First-principles data

Q: What does rev-vdW-DF2 give for CCO on Mo(321) with 18.9 preadsorbed O atoms per nm² (1.11 nm² cell) (remark: this method missed its lab check on clean surfaces; the surface itself rearranges; the layer rearranges into a lower form than its reference; an adsorbed state may be short-lived; may include a further rebuilding of the surface)?
A: The E_form (ref. CH₄(g), H₂O(g), H₂(g)) is 4.84 eV and the change in adsorption energy relative to the clean surface (positive = weaker binding) is 3.36 eV.

Task: estimate the r2SCAN result for near-interface Zn_Hf in an a-HfO₂/a-InGa₃Zn₂O₈ stack (2.5 Å into the amorphous HfO2 from interface 2, at a site bonded to 6 O, Fermi level at the VBM of amorphous InGa3Zn2O8, against hcp Zn and hcp Hf) (remark: one site in one model; includes a wider rearrangement of the stack; not converged with the cell's size; not checked against measurements).
Answer: defect formation energy in charge state 0 8.32 eV

Q: What does HISS give for Ge on Si's site near the interface of SiO2 on Si0.5Ge0.5(001) strained to Si (5.8 Å into the amorphous SiO2 from interface 1, at a site bonded to 4 O, Fermi level at the VBM of Si0.5Ge0.5, against Ge and Si) (remark: one site in one model; not checked against measurements)?
A: The defect formation energy in charge state 0 is 3.90 eV.

Task: estimate the r2SCAN result for Si on C's site near the interface of Al2O3 on 4H-SiC(0001) (0.5 Å into the 4H-SiC from interface 2, the C face, (000-1), of 4H-SiC against Al2O3, at a site bonded to 1 O + 3 Si, Fermi level at the VBM of 4H-SiC, against Si and graphite) (remark: one site in one model; involves a charge that breaks a bond of the interface's own; not converged with the cell's size; not checked against measurements).
Answer: defect formation energy in charge state -1 2.14 eV

Task: estimate the HSE06 result for Sn on Ga's site near the interface of amorphous SiO2 on amorphous InGaZnO4 (model 2) (2.5 Å into the amorphous InGaZnO4 from interface 1, at a site bonded to 4 O, Fermi level at the VBM of amorphous InGaZnO4, against grey Sn and α-Ga) (remark: one site in one model; includes a wider rearrangement of the stack; a hybrid's energy for a metal is a doubtful reference; not checked against measurements).
Answer: defect formation energy in charge state +1 -1.31 eV

Task: estimate the RPBE//rev-vdW-DF2 result for adsorbed Ti(CH₃NCH₂)(N(CH₃)₂)3 on Ti₅Si₃(0001) (Si/Ti termination) (remark: the same calculation in rev-vdW-DF2 missed its lab check; the program warned about an electronic state; some starts fell apart, so it may be short-lived).
Answer: reaction energy to form it from solid titanium and gaseous CH₄, NH₃ and H₂ 7.50 eV

Q: What does r2SCAN+rVV10//rev-vdW-DF2 give for Al(N(CH3)2)Cl adsorbed on Al/Cu-terminated η2-CuAl(001) (axes b < c < a) (remark: the same calculation in rev-vdW-DF2 missed its lab check)?
A: The reaction energy of formation from solid aluminum and the gases CH₄, NH₃, HCl and H₂ is -1.23 eV.

Q: What does r2SCAN+rVV10//rev-vdW-DF2 give for atomic C adsorbed on Ru/Si-terminated CsCl-type RuSi(110) precovered with 14.4 Si per nm² (0.97 nm² cell) (remark: the same calculation in rev-vdW-DF2 missed its lab check on clean surfaces; the surface itself rearranges)?
A: The formation energy w.r.t. CH₄(g) + H₂(g) is 1.80 eV and the change in adsorption energy relative to the clean surface (positive = weaker binding) is -0.50 eV.

Task: estimate the rev-vdW-DF2 result for CH₂CH₂OH(ads) on Ir(111) at a preadsorbed hfac coverage of 1.9 nm⁻² (1.61 nm² cell, hfac: hexafluoroacetylacetonate) (remark: this method missed its lab check on clean surfaces).
Answer: E_form (ref. CH₄(g), H₂O(g), H₂(g)) 1.08 eV

Task: estimate the r2SCAN+rVV10 result for an O vacancy near the a-HfO₂/monolayer-WSe₂ interface (2.5 Å into the amorphous HfO2 from interface 1, at a site bonded to 3 Hf, Fermi level at the VBM of monolayer WSe2, against O2 molecules) (remark: one site in one model; the defect moves or rebonds away from this site; a lower structure may be missing; not checked against measurements).
Answer: defect formation energy in charge state +2 3.42 eV

Q: What does HISS give for an O vacancy near the a-Al₂O₃/monolayer-MoS₂ interface (3.8 Å into the amorphous Al2O3 from interface 2, at a site bonded to 3 Al, Fermi level at the VBM of monolayer MoS2, against O2 molecules) (remark: one site in one model; a nearby site is lower; a lower state of another sort isn't counted; not converged with the cell's size; a lower structure may be missing; not checked against measurements)?
A: The defect formation energy in charge state +2 is 1.81 eV.

Task: estimate the HISS result for near-interface Hf_Ga in an a-Al₂O₃/a-InGa₃Zn₂O₈ stack (0.2 Å into the amorphous InGa3Zn2O8 from interface 1, at a site bonded to 4 O, Fermi level at the VBM of amorphous InGa3Zn2O8, against hcp Hf and α-Ga) (remark: one site in one model; a hybrid's energy for a metal is a doubtful reference; not checked against measurements).
Answer: defect formation energy in charge state +1 -7.81 eV

Task: estimate the HSE06 result for O interstitial near the interfaces of HfO₂ on SiO₂ on Si(001) (0.6 Å into the Si from interface 1, the upper (001) face of Si against SiO2, bonded to 2 Si at charge 0, bonded to 2 Si at charge -2, Fermi level at the VBM of Si, against O2 molecules) (remark: one site in one model; its rebonding leaves an atom further out short of a bond; its depth differs with its charge; not checked against measurements).
Answer: defect formation energy in charge state -2 0.39 eV

Q: What does r2SCAN give for F on O's site in amorphous InGaZnO4 (cooled at 270 K/ps) (at an O site originally bonded to Ga at 1.90 Å, Ga at 2.04 Å, In at 2.12 Å, In at 2.30 Å, Fermi level at the conduction band minimum, against ½F2 and ½O2) (remark: a learned potential made the glass; not checked against measurements; one site in one model; includes a lasting rearrangement of the glass)?
A: The formation energy in charge state +1 is -1.11 eV.

Task: estimate the r2SCAN+rVV10//rev-vdW-DF2 result for CH3CH2CH adsorbed on Mo/Si-terminated tetragonal MoSi2(110) (remark: the same calculation in rev-vdW-DF2 missed its lab check).
Answer: formation energy w.r.t. CH₄(g) + H₂(g) 1.75 eV

Q: What does r2SCAN+rVV10//rev-vdW-DF2 give for the CCCHCHCH ring adsorbed on Pt(111) (remark: the same calculation in rev-vdW-DF2 missed its lab check)?
A: The formation energy w.r.t. CH₄(g) + H₂(g) is 6.89 eV.

Q: What does RPBE//rev-vdW-DF2 give for AlClI adsorbed on Al-terminated D023-ZrAl₃(110) (remark: the same calculation in rev-vdW-DF2 missed its lab check)?
A: The reaction energy to form it from solid aluminum and gaseous HCl, HI and H₂ is -2.88 eV.

Q: What does optB88-vdW//rev-vdW-DF2 give for Al(C₂H₅) surface species on a NiAl(100) slab with aluminum termination (remark: the same calculation in rev-vdW-DF2 missed its lab check)?
A: The E_f [reference phases: Al(s), CH₄(g), H₂(g)] is 0.03 eV.

Task: estimate the r2SCAN+rVV10//rev-vdW-DF2 result for Me-amd adsorbed on Ru(10-15) precovered with 17.7 Si per nm² (1.69 nm² cell, Me-amd: N,N'-dimethylacetamidinate) (remark: the same calculation in rev-vdW-DF2 missed its lab check on clean surfaces; the surface itself rearranges; the layer rearranges into a lower form than its reference; the layer is metastable).
Answer: E_form (ref. CH₄(g), NH₃(g), H₂(g)) 2.68 eV

Task: estimate the HSE06 (relaxed in HSE06) result for the O-site F dopant in a-In₂O₃ (at an O site originally bonded to In at 2.12 Å, In at 2.15 Å, In at 2.17 Å, In at 2.47 Å, Fermi level at the conduction band minimum, against ½F2 and ½O2) (remark: a learned potential made the glass; not checked against measurements; one site in one model; includes a lasting rearrangement of the glass).
Answer: formation energy in charge state +1 -1.77 eV

Q: What does HSE06 give for O at an interstitial site in amorphous Ga-Zn oxide (Ga:Zn = 1:1 at. ratio) (at a site where it rests at charge 0 as a peroxide ion, with O bonded to Zn at 1.96 Å, Zn at 2.07 Å, and O bonded to Zn at 2.03 Å, Zn at 2.16 Å, Zn at 2.19 Å, Zn at 2.42 Å, Fermi level at the conduction band minimum, against ½O2) (remark: a learned potential made the glass; not checked against measurements, and a related check on crystals missed; a single hole may be bound too weakly; one site in one model; may include the glass's own relaxation; a lower form of another sort isn't counted)?
A: The formation energy in charge state -1 is -0.18 eV.

Q: What does HSE06 give for H at an interstitial site in amorphous In-Ge oxide (In:Ge = 5:1 at. ratio) (mean over 14 sites with 3 In around the hydroxyl's O, Fermi level at the conduction band minimum, against ½H2) (remark: a learned potential made the glass; not checked against measurements)?
A: The formation energy in charge state +1 is -1.19 eV.

Q: What does DD-PBE0 give for F on O's site in amorphous In-Ga-Zn oxide (In:Ga:Zn = 2:2:1) (at an O site originally bonded to Zn at 1.98 Å, Zn at 1.99 Å, In at 2.13 Å, In at 2.33 Å, Fermi level at the conduction band minimum, against ½F2 and ½O2) (remark: a learned potential made the glass; not checked against measurements; one site in one model; includes a lasting rearrangement of the glass)?
A: The formation energy in charge state +1 is -0.40 eV.

Q: What does r2SCAN give for H_i point defect near the interface of a-HfO₂ on a-Al₂O₃ (2.7 Å into the amorphous HfO2 from interface 1, bonded to 1 O at charge +1, bonded to 2 Hf at charge -1, Fermi level at the VBM of amorphous HfO2, against H2 molecules) (remark: one site in one model; includes a wider rearrangement of the stack; its depth differs with its charge; not checked against measurements)?
A: The defect formation energy in charge state +1 is -2.37 eV.

Q: What does HSE06 give for oxygen vacancy (V_O) close to the interface between amorphous La₂O₃ and amorphous HfO₂ (5.4 Å into the amorphous HfO2 from interface 1, at a site bonded to 3 Hf, Fermi level at the VBM of amorphous La2O3, against O2 molecules) (remark: one site in one model; not converged with the cell's size; not checked against measurements)?
A: The defect formation energy in charge state +1 is 2.38 eV.

Task: estimate the RPBE//rev-vdW-DF2 result for SiHCl₂ adsorbed on Si-terminated MnP-structured RhSi(011) (b < a < c) precovered with 12.6 Si nm⁻² (1.58 nm² cell) (remark: the same calculation in rev-vdW-DF2 missed its lab check on clean surfaces; the search may have missed a lower arrangement of the layer).
Answer: E_form (ref. HCl(g), SiH₄(g), H₂(g)) -1.63 eV

Q: What does optB88-vdW//rev-vdW-DF2 give for a CH₃O adsorbate on Al-terminated Al₃Ta(110) bearing 10.8 O atoms nm⁻² (1.4 nm² cell) (remark: the same calculation in rev-vdW-DF2 missed its lab check on clean surfaces; the surface itself rearranges; the layer rearranges into a lower form than its reference; the layer has a lower arrangement that the search missed)?
A: The E_form (ref. CH₄(g), H₂O(g), H₂(g)) is -1.71 eV and the change in adsorption energy relative to the clean surface (positive = weaker binding) is -1.14 eV.

Q: What does rev-vdW-DF2 give for CH3CHCH2N(CH3)CH3 adsorbed on Al-terminated Ni2Al3(10-11) (remark: this method missed its lab check)?
A: The E_form (ref. CH₄(g), NH₃(g), H₂(g)) is 2.46 eV.

Q: What does r2SCAN+rVV10//rev-vdW-DF2 give for Hf(cyclo[C(CH2)CHCHCHCH])(CH3O)(MeCp)(CH3) adsorbed on Si-terminated HfSi(210) (axes b < c < a) (remark: the same calculation in rev-vdW-DF2 missed its lab check; an adsorbate's ring lies on the surface, and has nearly left its metal)?
A: The reaction energy to form it from solid hafnium and gaseous CH₄, H₂O and H₂ is 11.07 eV.

Q: What does RPBE//rev-vdW-DF2 give for Ru(CH3C(O)CHC(CH2)O)(acac) adsorbed on Al/Ru-terminated RuAl(110) (acac: acetylacetonate) (remark: the same calculation in rev-vdW-DF2 missed its lab check)?
A: The reaction energy to form it from solid ruthenium and gaseous CH₄, H₂O and H₂ is 14.10 eV.

Q: What does HISS give for V_As near the Al₂O₃/InAs(001) interface (In-terminated InAs) (2.0 Å into the InAs from interface 1, the upper cation-terminated (001) face of InAs against Al2O3, at a site bonded to 4 In, Fermi level at the VBM of InAs, against grey As) (remark: one site in one model; includes a wider rearrangement of the stack; the defect moves or rebonds away from this site; not converged with the cell's size; not checked against measurements)?
A: The defect formation energy in charge state +3 is 0.35 eV and the defect formation energy in charge state +2 is 0.89 eV.

Q: What does r2SCAN give for a silicon vacancy near the interface of SiO₂ with the two polar faces of 4H-SiC in model 4 (6.4 Å into the 4H-SiC from interface 2, the C face, (000-1), of 4H-SiC against SiO2, at a site bonded to 4 C, Fermi level at the VBM of 4H-SiC, against Si) (remark: one site in one model; the defect moves or rebonds away from this site; a broken-symmetry spin state; not checked against measurements)?
A: The defect formation energy in charge state 0 is 7.31 eV.